DFT results

PBEsol on HSE06 geometries gives the (C_O–Ca_Zr) defect complex in monoclinic ZrO2 (charge -1, spin 1/2, on the O site with 3 Zr at a mean 2.09 Å, about C1 symmetry, nucleus: Zr with 6 O at 2.05 to 2.31 Å and 1 C at 2.25 Å, 2.25 Å from the atom with the most spin) (remark: the sign means little, as η is near 1) a ⁹¹Zr nuclear quadrupole coupling constant (NQCC) of -27.1 MHz.

DD-PBE0 on HSE06 geometries predicts that Mn_Hf in Hf1 O4 Zr1 (space group Pc, No. 7) (polar orthorhombic phase, Hf and Zr in alternate (001) planes, charge -2, spin 5/2, about C1 symmetry, nucleus: Zr with 7 O at 2.06 to 2.26 Å, 3.43 Å from the atom with the most spin) (remark: not checked against measurements) has a ⁹¹Zr nuclear quadrupole coupling constant (NQCC) of -16.5 MHz.